Simulation summary

an O vacancy near the interface of HfO2 on Si(001), 2.7 Å into the amorphous HfO2 from interface 1, the upper (001) face of Si against HfO2, total charge 0, reaction: the O vacancy + H2 → 2 H on its cations; HISS (remark: one path at one site in one model; the H2 is bound to the site; not checked against measurements); final-state energy on the reaction path, measured from the unreacted neutral site and isolated H₂: -1.56 eV
O vacancy near the interface of orthorhombic Hf₀.₅Zr₀.₅O₂(100) on amorphous Al₂O₃, 5.9 Å into the orthorhombic Hf0.5Zr0.5O2 from interface 1, total charge 0, reaction: among the atoms of the O vacancy + H2, a step that breaks Zr-H and Hf-H and forms Hf-H; RPBE (remark: one path at one site in one model; not checked against measurements); final-state energy on the reaction path, measured from the unreacted neutral site and isolated H₂: -0.63 eV
an O vacancy near the interface of SiO2 on Ge(001), 0.5 Å into the amorphous SiO2 from interface 1, total charge 0, reaction: Si-Ge + H2 → Si-H + H-Ge; DFT (r2SCAN) (remark: one path at one site in one model; an end point may not be fully relaxed; may include a change elsewhere in the stack; not checked against measurements); final-state energy on the reaction path, measured from the unreacted neutral site and isolated H₂: 0.24 eV